Simulation summary

According to r2SCAN ΔSCF on r2SCAN+rVV10 geometries, a C atom (bonded to 3 H and Si) of intact adsorbed SiH3Me on adsorbate-free Cu (111) facet (surface concentration Γ = 1.14 nm⁻²) (remark: its lab check passed, but had no case like this) has a core-level C 1s binding energy (from the Fermi level, calibrated to one measured line) of 284.01 eV.

At the r2SCAN+SOC level, Zr4Al3 (P6/mmm, #191) (geometry optimized at the r²SCAN level) shows a mean Fermi velocity of 5.42 ×10⁵ m/s.

At the r2SCAN + Boltzmann transport with a constant mean free path level, SrAl2Ge2 (P-3m1) (r2SCAN structure) (remark: not checked against measurements; its Fermi surface is small, so slight doping could change this greatly; it has a gap, or nearly one, in some functional, so may be no metal) shows a transverse orbital magnetoresistance Δρ/ρ (averaged over three axes, with field times mean free path at 100 T nm) of 5.3 %, a transverse orbital magnetoresistance Δρ/ρ (averaged over three axes, with field times mean free path at 1000 T nm) of 220 %, a longitudinal orbital magnetoresistance Δρ/ρ (averaged over three axes, with field times mean free path at 100 T nm) of 1.6 % and a longitudinal orbital magnetoresistance Δρ/ρ (averaged over three axes, with field times mean free path at 1000 T nm) of 20 %.

According to optB88-vdW//rev-vdW-DF2, the (331) face of platinum dialuminide (Fm-3m, #225) (outer planes as cut: Al/Al/Pt/Al at depths of 0.0/0.7/1.0/1.4 Å) (remark: not checked against measurements; the surface reconstructs far from this termination) has a surface energy (at mid-range chemical potentials) of 1.4 J/m2.